## (0001) surface of β-Si3N4 with NH2 and NH coverages of 6.0 and 6.0 nm⁻², F atom (in F5W; bonded to W; F-W 1.90 Å; one of 4 alike) of the adsorbed product of the step N-H* + WF6 → N-WF5* + HF, at a coverage of 0.67/nm²
r2SCAN ΔSCF on r2SCAN+rVV10 geometries results
remark: not checked against measurements; the product may have lower forms
F 1s XPS chemical shift referenced to the F atom bonded to W in the free WF6 molecule: -5.00 eV
initial-state contribution to the fluorine 1s chemical shift from fluorine bonded to tungsten in WF6 vapour: -3.79 eV
final-state contribution to the F 1s core-level shift relative to F bonded to W in gas-phase WF6: -1.21 eV